## SnZrYC [P63mc, #186]
MACE-MPA-0 (machine-learned potential) results
elastic constant C44: 48.22 GPa
Poisson's ratio (Hill average): 0.235
longitudinal speed of sound in a polycrystal: 4.810 km/s
transverse speed of sound in a polycrystal: 2.830 km/s
elastic Debye temperature: 344.8 K

## ScZrInGa [P4mm]
HISS results
computed band gap: 0.00 eV

## MgSiF6 [Fm-3m]
PET-MAD-S 1.6 (machine-learned potential) results
lowest optical phonon at the zone centre (negative if imaginary): -84.39 cm⁻¹

## TlSbBr6 [C2/m, #12]
PBEsol results
mean distance from the Br site to its first shell of neighbours: 2.586 Å